Task: estimate the r2SCAN result for a Ga atom (bonded to 4 O; 3.37 Å from the defect) at interstitial H (charge -1; as H on metal; nearest metals Ga at 1.6 Å, Zn at 1.7 Å, In at 3.3 Å, Ga at 3.4 Å and In at 3.4 Å) in amorphous InGaZnO4 with a low mass density of 5.24 g cm⁻³ (remark: not checked against measurements; a learned potential made the glass; usually not the lowest form at this charge; without the cell's charged background, about 0.2 eV higher per unit of positive charge; with the core hole its sign may differ).
Answer: initial-state ΔBE(Ga 1s) vs. the Ga mean in the defect-free film -0.13 eV and initial-state Ga 1s core-level binding energy shift relative to the same atom in the defect-free structure -0.05 eV